{"compound": "orthorhombic KRbTiBrCl₅", "space_group": "Imm2", "method": "PET-OMat-S (machine-learned potential)", "energy of formation [eV per atom]": -1.92}
{"compound": "hexagonal Ta₃ZnC₂", "space_group": "P6₃/mmc", "system": "B_C, 1/16 substitution", "method": "DFT-r2SCAN", "density of states within about 0.4 eV of the Fermi level [states/eV per atom]": 0.355}
{"compound": "MgSn2O3", "space_group": "C2/m", "method": "DFT-r2SCAN", "energy of formation [eV per atom]": -1.79}
{"compound": "tetragonal NiAgCu₂", "space_group": "I4/mmm", "method": "PBEsol+DMFT", "largest lasting moment of a d shell in the paramagnet [μB]": 0.214, "largest instantaneous moment of a d shell [μB]": 0.968, "mass enhancement of the quasiparticles": 1.540}